DFT results

Within r²SCAN, VWHfN3 [Imm2] is found to have a density of states within about 0.2 eV of the Fermi energy of 0.435 states/eV per atom.
RuRh [P-6m2] was studied in OFR2, where its density of states within about 0.2 eV of the Fermi energy equals 1.086 states/eV per atom and its mean Fermi velocity ⟨v_F⟩ equals 4.643 10⁵ m/s.
Within LDA (VWN), CuNiRhHf [Pmmm] is found to have a density of states within about 0.2 eV of the Fermi energy of 0.299 states/eV per atom and a mean Fermi velocity ⟨v_F⟩ of 2.883 10⁵ m/s.
AuAg9 [P4/mmm] was studied in r²SCAN (remark: doubtful), where its density of states within about 0.2 eV of the Fermi energy equals 0.230 states/eV per atom.